Calculated properties

compound, system, functional, remark, "impurity segregation energy from substitutional solution in bulk copper, energetically most favourable site (negative if bound) [eV]"
Mn impurity at the fcc-Cu Σ13(320)[001] STGB, solute coverage of one atom per 0.69 nm², RPBE, the same calculation in r2SCAN missed its lab check, -0.28